Compound, Case, Theory, Remark, Result
Si dangling bond (backed by two N and one O) near the interface of SiO2 on Si3N4, "z = 0.7 Å into amorphous Si3N4, with z = 0 at interface 2", TASK, one site in one model; its depth differs with its charge; the same calculation in HSE06 missed its lab check, effective U for charge state 0 0.50 eV
"bare ruthenium(0001) versus amorphous SiO2, OH coverage 4.1 nm⁻²", "initial uptake of MoCl5 after the inhibitor trimethoxy(propyl)silane (100 Pa; a layer with a one-molecule gap in each cell wherever it stays), precursor pressure at the surface 10 Pa", transition-state theory on optB88-vdW//r2SCAN+rVV10 (no better than guessing on published processes), "r2SCAN+rVV10 missed its lab check on sticking probabilities; first steps on ideal surfaces, not a film's selectivity; one patch of a glass that a learned potential made; the slab has a lower form; this approach missed its lab check on selectivity; uptake on Ru(0001) may be too high; uptake on SiO2 may be too low", log10 of the ratio of the uptake rate on Ru(0001) to that on SiO2 at 250 °C 2.3; log10 of the ratio of the uptake rate on Ru(0001) to that on SiO2 at 400 °C 2.9; log10 of the ratio of the uptake rate on Ru(0001) to that on SiO2 at 550 °C 1.0
gas-phase silyl group transfer between AlH(CH3)2 and Si2Cl6 producing Al(SiCl3)(CH3)2 and SiHCl3, -, PBE0-D3(BJ)//ωB97X-D3(BJ), not checked against measurements; a far lower saddle may exist, "ΔH‡ (298 K, singlet path, vs. separated reactants) 41.6 kJ mol⁻¹"
zircon-type hafnium silicate, "N–H defect pair (N_O–H_i), charge -1, spin 1/2, about C1 symmetry, nucleus: O with 1 Si at 1.61 Å and 2 Hf at 2.18 to 2.19 Å, 2.19 Å from the atom with the most spin", r2SCAN on HSE06 geometries, this charge is never the stable one; in a test radical the isotropic part was over 25% off the all-electron value, isotropic part of the ¹⁷O hyperfine tensor 2.68 MHz; ¹⁷O dipolar hyperfine coupling T (A∥ = a_iso + 2T) -0.78 MHz
vanadium on W's site in free-standing monolayer WS2 (2H) under 2% biaxial compression, -, rev-vdW-DF2, not checked against measurements, "formation energy of the neutral defect, referenced to bcc V and bcc W 0.01 eV"
Ge(111):H with one H on every atop site, "band of the Ge-H stretch of GeH bonded to three Ge (one mode per cell) at the reacting site before the step Ge-H* + HfCl4 → Ge-HfCl3* + HCl, 1.2 nm² supercell", GGA-PBEsol, -, harmonic vibrational wavenumber ν̃ 1985 cm-1
otherwise H-terminated GaN(000-1), "reaction CH3* → CH3(g) (desorption of a radical) at a surface N atom, fractional H surface coverage 0.75, N-H at a neighbouring site, slab supercell with 1.05 nm² surface area per side", HSE06-D3(BJ)//r2SCAN+rVV10, not checked against measurements, ΔE_des 3.95 eV
a-TiO2 (4.1 OH/nm²), "reaction O-H* + MoCl5 → O-MoCl4* + HCl at a full inhibitor layer of aniline (bound by aniline + OH* → C6H6N* + H2O; 2.7 per nm²), 1.46 nm² supercell, gas pressure 10 Pa", transition-state theory on HSE06-D3(BJ)//r2SCAN+rVV10, "not checked against measurements; from a constrained structure, not a true saddle; its electronic state is in doubt; one patch of a glass that a learned potential made; the products lie above the transition state; with estimated vibrations", "common logarithm of the forward reaction rate coefficient (per second, from the adsorbed state) at 400 °C 6.2"
the gas-phase dissociative ionization e⁻ + TiCl3I → TiCl2I⁺ + Cl + 2 e⁻, -, ωB97M-V//ωB97X-D3(BJ), not checked against measurements, thermodynamic energy threshold E_thr at 0 K 12.57 eV
HI adsorbed on the (0001) face of β-Si3N4 carrying 6.0 × 10¹⁴ cm⁻² NH2 and 6.0 × 10¹⁴ cm⁻² NH, "coverage 0.67 per nm², reacted: split into I (unbound) and H (on N), 1 I-H bond opened", HSE06-D3//r2SCAN+rVV10, not checked against measurements; other products may be lower, E_ads for reactive adsorption from the gas phase (negative if exothermic) -1.44 eV
a-Ta2O5 (4.7 OH/nm²), "reaction Ru(tmm)(CO)3 → Ru(tmm)(CO)2* + CO (Ru(tmm)(CO)3 = tricarbonyl(trimethylenemethane)ruthenium) at a full inhibitor layer of trimethoxy(propyl)silane (bound by Si(nPr)(OMe)3 + H* → SiC5H13O2* + CH4O; 1.6 per nm²), less one molecule per cell,, 1.27 nm² supercell, gas pressure 10 Pa", transition-state theory on r2SCAN+rVV10, not checked against measurements; an unconfirmed saddle; one patch of a glass that a learned potential made; the slab has a lower form; with estimated vibrations, "log10 of the frequency factor for reaction of the adsorbed molecule in s⁻¹ at 250 °C 12.8; common logarithm of the forward reaction rate coefficient (per second, from the adsorbed state) at 250 °C -2.7"
zinc blende Al0.67Sc0.33N with Ca on 12.5% of the cation sites and compensating vacancies on 4.17% of the N sites, "stress-free, one quasi-random Al26Sc16Ca6N46 cell", r2SCAN+rVV10, -, volume per cation 24.88 Å^3